Calculated properties

[rev-vdW-DF2] SnIn2La (space group P4/mmm): average DOS within approximately ±0.4 eV of the Fermi level = 0.531 states/eV per atom
[HSEsol+SOC] CoNi2Sn4 (space group C2/m), (110) surface, 7.6 Å film: calculated bandgap energy = 0.00 eV
[DFT (PBEsol)] CaB2S4 (space group Cc), neutral Ca monovacancy (V_Ca), 42-atom cell (remark: doubtful: two programs disagree under PBEsol): total spin moment per cell = 0.259 μB
[DFT (PBEsol)] AuTi4C2As (space group P-6m2), neutral As-on-Au antisite (As_Au), 32-atom cell: average DOS within approximately ±0.4 eV of the Fermi level = 0.620 states/eV per atom
[DFT (PBEsol)] Si5Ge3Sn2 (space group Cm): calculated gap between the highest occupied and lowest unoccupied levels = 0.035 eV
[HSE06 hybrid DFT] Cu4Al (space group P21/m): average DOS within approximately ±0.2 eV of the Fermi level = 0.235 states/eV per atom
[r2SCAN meta-GGA] CuPd2Fe (space group P4/mmm), neutral O interstitial defect (O_i), 32-atom cell, from the pure elements: formation enthalpy = 0.34 eV
[r2SCAN meta-GGA] IrBa8O2 (space group P-1), neutral C interstitial defect (C_i), 33-atom cell, from the pure elements: formation enthalpy = 1.48 eV
[HSE12] GeTe2 (space group I-42d), (110) surface, 10.3 Å film: ionization potential = 5.59 eV
[DFT (PBEsol)] MnTa3Mg4N8 (space group R-3m), substitutional F on the N site (F_N) (next to 3 Mg and 3 Ta), 1 in 16 (remark: doubtful: the cell isn't fully relaxed): average DOS within approximately ±0.4 eV of the Fermi level = 0.377 states/eV per atom, spin polarisation in the vicinity of the Fermi level = -22.75 %, total spin moment per cell = 3.841 μB, maximum site-projected spin moment = 1.925 μB
[HSE06+D3] CdI2 (space group R-3m), 2D sheet, 1 layer: EA = 3.52 eV
[DFT-LDA] CuPd9Pt2 (space group P4/mmm), substitutional Cd on the Pd site (Cd_Pd) (site 4 of 4), 5.56% Cd: average DOS within approximately ±0.4 eV of the Fermi level = 1.381 states/eV per atom